1. Al5GaInAs7 (space group R3m, No. 160): HSE06 hybrid DFT enthalpy of formation -0.55 eV per atom
2. Al2NiCo2Ru (space group P3m1, No. 156), 5 GPa: HSE06 hybrid DFT total magnetic moment per atom 0.50 μ_B/atom
3. KScTe4 (space group P4/nbm): DFT (PBEsol) enthalpy of formation -0.83 eV per atom
4. Fe6BN2 (space group P-31m, No. 162), 15 GPa: PBEsol+SOC near-Fermi-level density of states (DOS, window half-width ≈ 0.2 eV) 1.112 states/eV per atom, maximum atom-resolved spin moment 1.418 μ_B, maximum magnitude of the site-projected orbital moment 0.018 μ_B
5. IrAgS4 (space group P2/m): r2SCAN+D3(BJ)-ATM+SOC (remark: doubtful: the gap is so narrow that the bands may be crossed or inverted) computed lowest direct bandgap 0.639 eV
6. In8Pt6Si (space group R-3, No. 148): PET-MAD-S 1.6 (machine-learned potential) bulk modulus K 113 GPa
7. Cu7Pd3 (space group C2/m, No. 12), uniaxially strained by +2.4% along [001]: r2SCAN meta-GGA near-Fermi-level density of states (DOS, window half-width ≈ 0.2 eV) 0.309 states/eV per atom, energy difference ΔE with respect to the unstrained lattice 3.525 meV/atom, applied uniaxial stress (σ > 0 for tension) 3.428 GPa
8. VInO4 (space group I41/a, No. 88), at the lattice parameters of ScVO4: DFT (PBEsol) CBM effective mass 1.11 m_e
9. Zn3BeTe4 (space group I-42m, No. 121): rVV10 (remark: doubtful: it includes the strain energy of another functional's geometry) enthalpy of formation -0.37 eV per atom
10. SnCaK2O4 (space group P2/m, No. 10): DFT (PBEsol) atomic volume 14.8 Å³/atom
11. PdTa (space group P4/nmm, No. 129), uniaxially strained by +1% along [100]: EAM (force field) atomic volume 17.2 Å³/atom
12. FeScSb (space group P63mc, No. 186), ferromagnetic order: DFT-LDA near-Fermi-level density of states (DOS, window half-width ≈ 0.4 eV) 1.097 states/eV per atom, spin polarization near the Fermi level -42.15 %, maximum atom-resolved spin moment 1.350 μ_B
13. LiYBaS3 (space group P21/m, No. 11): r2SCAN meta-GGA computed VBM–CBM gap 2.15 eV
14. Si (space group C2/m, No. 12), ε_biax = +3.6% in the (010) plane, all other strains zero: HSE06 hybrid DFT mean nearest-neighbour (NN) spacing 2.389 Å, minimum first-shell coordination distance d_min of Si 2.360 Å, distance from Si to its farthest first-shell neighbor 2.502 Å
15. Ga4Se3S (space group P63mc, No. 186), 3 GPa: HSE06+D3 computed lowest direct bandgap 1.999 eV
16. ZnMg5 (space group Amm2, No. 38): WC computed VBM–CBM gap 0.00 eV